With transition-state theory on rev-vdW-DF2//r2SCAN+rVV10, we obtain for the reaction GaCl(g) + H* → GaHCl* (insertion in a surface bond) at a surface N atom on H-covered InN(000-1) (H on three top atoms in four, 1.30 nm² cell) (remark: not checked against measurements) a log10 of the reaction rate per free site in s⁻¹ from the gas at 1 Torr and 550 °C of 0.4, a log10 of the reaction rate per free site in s⁻¹ from the gas at 1 Torr and 700 °C of 0.8, a log10(k/s⁻¹) from the adsorbed state at 400 °C of -0.1, a log10(k/s⁻¹) from the adsorbed state at 550 °C of 2.3 and a log10(k/s⁻¹) from the adsorbed state at 700 °C of 3.9.